cubic Mo1 Pd1 Ti1 Zr1 (No. 216), neutral Mo vacancy, 32 atoms/cell by HSE06 hybrid DFT → density of states N(E) averaged over approximately E_F ± 0.4 eV 0.509 states/eV per atom
monoclinic Cu1 La1 Sr1 Te3(010) surface (No. 11), 6.6 Å thick by HSE06 hybrid DFT → specific surface energy 0.60 J/m^2